Calculated properties

compound  case  method  remark  d_min(Al–Ir), adsorbate Al to surface Ir [Å]  shortest bond from adsorbate Al to surface Al [Å]  d_min(Cl–Al), adsorbate Cl to surface Al [Å]  d_min(Cl–Ir), adsorbate Cl to surface Ir [Å]  d_min(F–Al), adsorbate F to surface Al [Å]  longest aluminum-chlorine bond length in the adsorbate [Å]
AlCl₂F* on Al/Ir-terminated IrAl(110) precovered with 11.7 F*/nm²  periodic surface cell of 1.02 square nanometres  rev-vdW-DF2  the surface itself rearranges; an adsorbed state may be short-lived; the layer has a lower arrangement that the search missed; may include a further rebuilding of the surface  2.46  2.84  2.44  2.56  1.80  2.42